DFT results

formula; space group; functional; remark; highest Γ-point phonon frequency [cm^-1]
Ba₄Y₂Cu₅PdO₁₄; Fmmm, no. 69; DFT (r2SCAN); "has imaginary modes; without LO-TO splitting"; 591